DFT results

## InBAs2 [#160]
BEEF-vdW results
V/N: 21.6 Å³/atom

## Cr3Ge [#223]
HSE06 results
calculated electronic band gap: 0.00 eV
expt.: band gap = 0 eV (A15, a metal, no gap)

## MnFeNi2 [#47], +1.5% uniaxial strain along [001]
LDA results
remark: not the ground state
net spin moment: 1.19 Bohr magnetons per atom

## NbPtSe2Te2 [#164]
LDA results
heat of formation: -0.43 eV/atom

## TaSe5 [Cmcm], +1% biaxial strain in the (100) plane
rVV10 results
density of electronic states g(E) within roughly 0.4 eV on either side of the Fermi level: 0.399 states/eV per atom
strain energy: 0.931 meV atom⁻¹
average in-plane stress (tensile positive): 0.578 GPa

## La2Ni4AuSi3 [P-4m2]
PBEsol results
density of electronic states g(E) within roughly 0.2 eV on either side of the Fermi level: 0.690 states/eV per atom

## ordered Sn0.5Ge0.5S0.5Se0.5 [#6], +1.5% shear strain between [100] and [001]
HLE16 results
calculated electronic band gap: 0.93 eV

## ordered In0.2Al0.8As0.8Sb0.2 [#119], at 2 GPa
HSE06 results
absorption edge at α = 10 μm⁻¹: 2.931 eV
optical reflectivity at a wavelength of 589 nm: 28.97 %
real part of the complex refractive index at 589 nm: 3.330
extinction coefficient k at 589 nm: 0.060
real part of the complex refractive index at 193 nm: 1.647
extinction coefficient k at 193 nm: 2.814

## NaUS4 [R-3m]
HSE06 results
calculated electronic band gap: 0.00 eV

## NaGaTe2 [#140], on the lattice of InGaTe2
PBEsol results
bulk modulus: 22 GPa

## VFeCoNi [Pmmm]
PBEsol results
remark: doubtful
heat of formation: -0.21 eV/atom

## Ag2CoNiAl4 [P4mm]
PBEsol results
density of electronic states g(E) within roughly 0.2 eV on either side of the Fermi level: 0.324 states/eV per atom
spin polarisation near the Fermi level: 6.72 %
polycrystalline shear modulus in the Voigt-Reuss-Hill approximation: 50.54 GPa
Young's modulus E in the Hill approximation: 134.8 GPa
C11: 208.8 GPa
C12: 88.25 GPa

## LuSe5 [#63], -1.5% biaxial strain in the (010) plane
r2SCAN+D3(BJ) results
V/N: 26.1 Å³/atom

## PdCu3Au [#8], at 12 GPa
r2SCAN results
maximum distance from Au to its first-shell neighbors: 2.700 Å
dilatation ΔV/V: -6.042 %

## PtPdV6Si4 [Pm]
PBEsol results
density of electronic states g(E) within roughly 0.4 eV on either side of the Fermi level: 0.746 states/eV per atom

## Ti3Nb3Pd2 [#155]
PBEsol results
density of electronic states g(E) within roughly 0.2 eV on either side of the Fermi level: 0.788 states/eV per atom

## Sr2SnO2S2 [#12]
HSE12s results
calculated electronic band gap: 3.56 eV

## NaCuI6 [#2], on the lattice of NaAuI6
PBEsol+DMFT results
largest paramagnetic-state d-shell local moment at long times: 0.002 μ_B
maximum equal-time d-shell moment: 0.340 μ_B

## Ni2GeS4 [#227], -3% biaxial strain in the (001) plane
vdW-DF3-opt1 results
density of electronic states g(E) within roughly 0.4 eV on either side of the Fermi level: 0.640 states/eV per atom
average in-plane stress (tensile positive): -0.617 GPa

## VCoNiSi3 [#160], +2.25% uniaxial strain along [1-100]
SevenNet-0 (machine-learned potential) results
strain energy: 2.724 meV atom⁻¹
σ (uniaxial, tension positive): 2.978 GPa

## CuAlSTe [#40]
PBEsol results
remark: doubtful: it relaxed to a cell whose proportions differ from the given one's by over 8%
energy relative to the I212121 ordering: 37.11 meV atom⁻¹

## VAg8 [I4/mmm], no spin
PBEsol results
calculated electronic band gap: 0.00 eV

## InAl5As3P3 [P3m1], at 6 GPa
r2SCAN results
V/N: 21.0 Å³/atom

## Au2CuGa [#123]
PBEsol results
remark: without LO-TO splitting
highest-frequency Γ mode without LO–TO splitting: 168 1/cm

## TiTaRe3 [Fmm2], at 10 GPa
r2SCAN+rVV10 results
calculated electronic band gap: 0.00 eV

## Hf4InSn [#65]
HSE12s results
calculated electronic band gap: 0.00 eV

## CClF3 [Cmc21], at 4 GPa
HSE06+D3 results
calculated electronic band gap: 8.80 eV

## xenon [#229]
HSE06+D3 results
absorption edge at α = 10 μm⁻¹: 7.993 eV
optical reflectivity at a wavelength of 589 nm: 3.276 %
real part of the complex refractive index at 589 nm: 1.442
extinction coefficient k at 589 nm: 0.000
real part of the complex refractive index at 193 nm: 1.609
extinction coefficient k at 193 nm: 0.000
expt.: Xe (solid, Fm-3m): refractive index = 1.49 (40 K)

## BaAgPO4 [I-4]
vdW-DF-C09 results
remark: doubtful: it relaxed to a cell whose proportions differ from the given one's by over 8%
V/N: 18.2 Å³/atom

## Cd3Mg2S3Te2 [I-4m2]
PBEsol results
calculated electronic band gap: 0.94 eV

## LiCdInSe3 [#8], +2% biaxial strain in the (010) plane
r2SCAN results
conduction-band effective mass: 0.18 mₑ

## In2Ga2P3As [Pm], +0.75% biaxial strain in the (001) plane
HSE06@PBE results
calculated direct band gap: 0.904 eV